Calculated properties

V$_{15}$Co (Cmmm, no. 65), neutral vacant vanadium site (site 3 of 7), 32-atom supercell
functional: r2SCAN+rVV10
electronic density of states near the Fermi level (within about 0.4 eV): 1.309 states/eV per atom

Sr3GaO (Pm-3m)
functional: DFT (r2SCAN)
electronic density of states near the Fermi level (within about 0.4 eV): 0.649 states/eV per atom